First-principles data

Q: What does r2SCAN on HSE06 geometries give for Zn on Si's site next to interstitial Co in diamond cubic Si in Fd-3m (charge -1, spin 1, about C3v symmetry, nucleus: Co with 1 Zn at 2.40 Å and 9 Si at 2.48 to 2.78 Å, part of the defect and with the most spin) (remark: transition-metal guests' couplings missed their lab check; the orbital term is left out, and may be large; in a test radical the isotropic part was over 25% off the all-electron value)?
A: The isotropic ⁵⁹Co hyperfine coupling a is -100 MHz and the axial ⁵⁹Co hyperfine coupling b (A∥ = a + 2b) is 10.8 MHz.

Q: What does DD-PBE0 on HSE06 geometries give for a Co_{Hf} center in ordered Hf₀.₅Zr₀.₅O₂ in Pc (polar orthorhombic phase, Hf and Zr in alternate (001) planes, charge -1, spin 2, about C1 symmetry, nucleus: Co with 6 O at 1.86 to 2.22 Å, part of the defect and with the most spin) (remark: transition-metal guests' couplings missed their lab check; the orbital term is left out, and may be large)?
A: The isotropic ⁵⁹Co hyperfine coupling a is -155 MHz and the axial ⁵⁹Co hyperfine coupling b (A∥ = a + 2b) is 46.2 MHz.